ordered Sr0.5Ca0.5Te2 (P4/nbm) / HSEsol / calculated minimum direct energy gap 1.628 eV
zirconium silver germanide (ZrAgGe2) (P4/nmm), on the lattice of ZrCuGe2 / DFT-r2SCAN (remark: doubtful) / electronic density of states near the Fermi level (within about 0.2 eV) 0.383 states/eV per atom
cerium ruthenium aluminum carbide (Ce2Ru2Al2C) (C2/m), -0.5% uniaxial strain along [100] / DFT-r2SCAN (remark: doubtful: the run may have ended in a false, metastable or unconverged electronic or spin state) / magnetic moment per atom 0.2 μ_B/atom
Y4SiPTe2 (Imma) / DFT-r2SCAN / electronic density of states near the Fermi level (within about 0.4 eV) 0.260 states/eV per atom / Hill shear modulus 46.60 GPa / Young's modulus (Voigt–Reuss–Hill average) 114.7 GPa / Poisson's ratio (Voigt–Reuss–Hill average) 0.231 / vL (polycrystal) 5.066 km s⁻¹ / speed of sound (shear waves, polycrystal) 2.998 km s⁻¹